Calculated properties

With DFT-PBEsol, we obtain for Ti2NbCo3 (Amm2) a formation energy of 0.05 eV/atom.
Calculations on ZnAsP (C2) with DFT-PBEsol yield a formation energy of 0.10 eV/atom.
Calculations on TaRuNi<sub>2</sub>O<sub>6</sub> (R3, #146) with DFT-PBEsol yield a formation energy of -1.41 eV/atom.
With DFT (r2SCAN), we obtain for MoK<sub>3</sub>O<sub>4</sub> (I-43m, #217) a formation energy of -1.94 eV/atom.